First-principles data

| Crystal | Case | Method | Remark | d_N-Hf (new bond, product state) [angstrom] |
|---|---|---|---|---|
| a-HfO<sub>2</sub> surface covered with fluorine at 6.7 atoms/nm² | reaction F* + Hf(NMe2)4 → NMe2* + HfF(NMe2)3 (Hf(NMe2)4 = tetrakis(dimethylamido)hafnium), A = 1.19 nm² per cell | r²SCAN+rVV10 | one patch of a glass that a learned potential made; the slab has a lower form | 2.01 |